Computed values

compound & symmetry & system & method & remark & d$_{min}$(W–Ge), q = -1 [Å] & displacement of W from the lattice site in charge state -1 [Å] \\
\hline
diamond-cubic Ge & Fd-3m & W on Ge's site & DFT-r2SCAN & this charge state isn't settled & 2.43 & 0.01 \\